PtRh [#221] by DFT-r2SCAN (remark: without LO-TO splitting) -> highest Γ-point phonon frequency 166 1/cm